r2SCAN+rVV10 predicts that Cu2HgRuSe4 (No. 10) has a formation energy per atom of -0.17 eV atom⁻¹.
r²SCAN gives SrRu4O12 (No. 204) a ρ_calc of 5.62 g cm⁻³, a decomposition energy ΔEd (compound minus competing phases) of 162 meV/atom, a cohesive energy of 4.74 eV atom⁻¹ and a DOS at the Fermi level of 0.26 per eV per atom.
r²SCAN predicts that EuPtTiTe5 (P-1) has a ρ_calc of 6.75 g cm⁻³, a decomposition energy ΔEd (compound minus competing phases) of 131 meV/atom and a cohesive energy of 3.82 eV atom⁻¹.
PBEsol gives a (10-11)-oriented surface of Nb4Mn6NiBe (No. 164) (no spin) a surface energy per unit area of 3.38 J m⁻².